compound; case; functional; remark; maximum attractive force on the departing CuF [eV/Å]; Δz of CuF at F_max [Å]; emission angle θ with respect to the surface normal as the CuF comes clear [deg]; parallel kinetic energy E∥ of CuF on clearing the surface [eV]; kinetic energy of CuF in its center-of-mass frame as it clears the surface [eV]; kinetic energy in the slab upon escape of the CuF species [eV]
clean Cu(111) + 9.1 F/nm²; recoil ejection of CuF from the surface, kick along the outward normal to the group CuF as a whole with ligands that it shared with its neighbours, which has 9 Cu-Cu, 1 Cu-F and 2 F-Cu bonds to the surface and whose Cu lies 1.33 Å below the highest atom, 0.66 nm² cell at 0 K, one trajectory after a recoil of 6.213 eV; r2SCAN molecular dynamics; may be off, as the trajectory didn't conserve energy well; 2.45; 0.710; 18; 0.07; 1.19; 0.29